Computed values

diamond cubic silicon, Tc(Si), charge +1, spin 1, about Td symmetry, nucleus: Tc with 4 Si at 2.41 to 2.42 Å, part of the defect and with the most spin by hybrid DFT (HSE06) (remark: transition-metal guests' couplings missed their lab check; not fully relaxed; the orbital term is left out, and may be large) => isotropic ⁹⁹Tc hyperfine coupling a -154 MHz, axial ⁹⁹Tc hyperfine coupling b (A∥ = a + 2b) 0.00 MHz
IGZO in P2/m, technetium substitutional on gallium, Ga and Zn ordered in rows, charge +2, spin 1, about Cs symmetry, nucleus: Tc with 5 O at 1.78 to 2.10 Å, part of the defect and with the most spin by r2SCAN on HSE06 geometries (remark: transition-metal guests' couplings missed their lab check; the orbital term is left out, and may be large) => isotropic ⁹⁹Tc hyperfine coupling a -312 MHz, axial ⁹⁹Tc hyperfine coupling b (A∥ = a + 2b) 59.3 MHz